py-sc-fermi, on r²SCAN's energies with HSE06's band edges predicts that MgCdSeS (space group P3m1) has a log10 of the free holes per cm³ at 300 K of 3.7.